DFT results

rhombohedral Al4P2AsSb (space group R3m), (11-20) surface, 6.1 Å thick film by hybrid DFT (HSE06) => calculated minimum vertical band gap 0.735 eV
monoclinic As2Se3 (space group P2_1/c), two-dimensional (2D) nanosheet, 1 layer thick by hybrid DFT (HSE06) => calculated minimum vertical band gap 2.470 eV [expt.: bulk As2Se3 (phase not stated): smallest direct gap 2.2 eV (single crystal, optical absorption and photoconduction)]
monoclinic In3Se2S (space group Cm) by HSE06@PBE => calculated minimum vertical band gap 0.986 eV
α-PbF2 (space group Pnma), (001) surface, 7.8 Å film by HSE06@PBE => calculated minimum vertical band gap 5.872 eV [expt.: bulk PbF2 (CaF2 type, Fm-3m): band gap 5.0 eV (approximate)]